DFT results

YbPt in Pm-3m (+1.2% biaxial strain in the (111) plane) was studied in MGGAC, where its electronic DOS in a window of about ±0.2 eV centered on the Fermi energy equals 0.294 states/eV per atom and its ⟨v_F⟩ equals 3.589 10⁵ m/s.
Within DFT-LDA, CuSiS2Se in C2/m, monoclinic is found to have an electronic DOS in a window of about ±0.2 eV centered on the Fermi energy of 0.583 states/eV per atom.
Within SOGGA, GeSiC in Ima2, orthorhombic (at 3 GPa) is found to have an electronic DOS in a window of about ±0.2 eV centered on the Fermi energy of 0.365 states/eV per atom.
Within HSE03, CoRu2 in Cmcm (on the lattice of CoNi2) is found to have an electronic DOS in a window of about ±0.2 eV centered on the Fermi energy of 0.724 states/eV per atom.